| Formula | Space group | Method | Result |
|---|---|---|---|
| TaPd4Cu5 | No. 2 | r²SCAN | bulk resistivity times mean free path along the axis where the product is largest 21.3 ×10⁻¹⁶ Ω m² |
| ScNb2Mn9 | C2/m | r²SCAN | bulk resistivity times mean free path along the axis where the product is largest 51.4 ×10⁻¹⁶ Ω m² |
| MnNi4Sn | No. 12 | r²SCAN | bulk resistivity times mean free path along the axis where the product is largest 30.0 ×10⁻¹⁶ Ω m² |
| La4P3Se | No. 65 | r2SCAN+rVV10 | bulk resistivity times mean free path along the axis where the product is largest 31.3 ×10⁻¹⁶ Ω m² |
| Mg2PdZn5 | No. 139 | r²SCAN | bulk resistivity times mean free path along the axis where the product is largest 10.5 ×10⁻¹⁶ Ω m² |
| Mg2Ir3PdSn4 | P-4m2 | r²SCAN | bulk resistivity times mean free path along the axis where the product is largest 29.0 ×10⁻¹⁶ Ω m² |
| ScSn2 | I41/amd | r²SCAN | bulk resistivity times mean free path along the axis where the product is largest 36.6 ×10⁻¹⁶ Ω m² |
| YInAl2 | No. 123 | r²SCAN | bulk resistivity times mean free path along the axis where the product is largest 15.4 ×10⁻¹⁶ Ω m² |
| Sc2NiSe | Cmcm | r²SCAN | bulk resistivity times mean free path along the axis where the product is largest 68.7 ×10⁻¹⁶ Ω m² |
| FePt2 | No. 139 | r²SCAN | bulk resistivity times mean free path along the axis where the product is largest 15.5 ×10⁻¹⁶ Ω m²; current spin polarisation P 28 % |
| YFePdSi2 | No. 119 | r²SCAN | bulk resistivity times mean free path along the axis where the product is largest 19.5 ×10⁻¹⁶ Ω m² |
| BaAgIn3 | No. 107 | r²SCAN | bulk resistivity times mean free path along the axis where the product is largest 22.6 ×10⁻¹⁶ Ω m² |
| Ba5ZnIn2 | No. 55 | r²SCAN | bulk resistivity times mean free path along the axis where the product is largest 60.4 ×10⁻¹⁶ Ω m² |
| CuRu2O6 | No. 5 | r2SCAN+U | bulk resistivity times mean free path along the axis where the product is largest 203 ×10⁻¹⁶ Ω m²; current spin polarisation P 1 % |
| Au(SeH)Se | No. 12 | r2SCAN+rVV10 | bulk resistivity times mean free path along the axis where the product is largest 923 ×10⁻¹⁶ Ω m² |
| La8AsP3Se4 | No. 166 | r2SCAN+rVV10 | bulk resistivity times mean free path along the axis where the product is largest 24.9 ×10⁻¹⁶ Ω m² |
| Ag5SF5 | C2/m | r²SCAN | bulk resistivity times mean free path along the axis where the product is largest 118 ×10⁻¹⁶ Ω m² |
| Y3Pd7As4 | C2/m | r²SCAN | bulk resistivity times mean free path along the axis where the product is largest 37.7 ×10⁻¹⁶ Ω m² |
| RuPdZnGa | No. 47 | r²SCAN | bulk resistivity times mean free path along the axis where the product is largest 18.9 ×10⁻¹⁶ Ω m² |
| Sc3TiSb4 | Cmmm | r²SCAN | bulk resistivity times mean free path along the axis where the product is largest 70.7 ×10⁻¹⁶ Ω m² |
| Sc3ZrAg2 | P4/mmm | r²SCAN | bulk resistivity times mean free path along the axis where the product is largest 20.7 ×10⁻¹⁶ Ω m² |
| YAu3 | No. 194 | r²SCAN | bulk resistivity times mean free path along the axis where the product is largest 16.1 ×10⁻¹⁶ Ω m² |
| MgNi2RhC | No. 123 | r²SCAN | bulk resistivity times mean free path along the axis where the product is largest 15.5 ×10⁻¹⁶ Ω m² |
| MgAu6In | No. 139 | r²SCAN | bulk resistivity times mean free path along the axis where the product is largest 11.4 ×10⁻¹⁶ Ω m² |